Formula & Symmetry & Theory & Electrons per atom (filled shells, In 5p) & Band centre from the valence band top (filled shells, In 5p) [eV] & Electrons per atom (filled shells, C 2p) & Band centre from the valence band top (filled shells, C 2p) [eV] & Electrons per atom (filled shells, O 2p) & Band centre from the valence band top (filled shells, O 2p) [eV] \\
\hline
C11H17Br2InN4OS & #2 & r²SCAN+rVV10 & 1.0 & -3.64 & 2.8 & -5.62 & 4.5 & -5.00 \\